Calculated properties

Ag2GaAl2 in P-3m1, no. 164 by HSE06 hybrid DFT => E_form 0.08 eV per atom
ordered GaP0.2As0.8 in I-4m2, no. 119 by GFN1-xTB (tight binding) => lowest ω_opt(Γ) (< 0 if imaginary) 51.50 cm⁻¹